Computed values

[LAK on r²SCAN geometries] low-density a-InGaZnO4 (ρ = 4.75 g/cm³), Ga atom (bonded to 4 O at 1.81 to 1.95 Å) (the lower in coupling of 2 such), no defects, quench #4 (remark: such values missed their lab check; a learned potential made the glass): quadrupole interaction constant C_Q of the ⁷¹Ga nucleus = 22.4 MHz